With PBEsol, we obtain for zinc blende SiGe an incompressibility of 81 GPa.
With PBEsol, we obtain for WNb3 (#10) an incompressibility of 215 GPa.
With GFN1-xTB (tight binding), we obtain for AgI (silver iodide) (#225) an incompressibility of 59 GPa. In the lab, it shows a bulk modulus of 26 GPa (B1, 298 K, high-pressure phase, extrapolated to zero pressure, Birch-Murnaghan fit with K0' assumed 5.4, high-pressure X-ray diffraction).
With SevenNet-l3i5 (machine-learned potential), we obtain for CdGa2O4 (cadmium gallate) (#9) an incompressibility of 65 GPa.
With MACE-MPA-0 (machine-learned potential), we obtain for In6NP2As3 (#156) an incompressibility of 62 GPa.
Calculations on Sn3SSeTe (#156) with PBEsol yield an incompressibility of 55 GPa.
With PBEsol, we obtain for TiWO4 (I-4m2) an incompressibility of 197 GPa.
Calculations on TiIrNi2Si4 (#6) with SevenNet-l3i5 (machine-learned potential) yield an incompressibility of 153 GPa.